{"compound": "ZrPdSn", "space_group": "F-43m", "method": "r²SCAN", "remark": "signs depend on the cell's orientation", "electrons' part of the Pockels coefficient (r41) [pm/V]": 1.79}
{"compound": "BaCrF4", "space_group": "I4/mcm", "method": "r²SCAN+U and HSE06", "static permittivity": 6.8}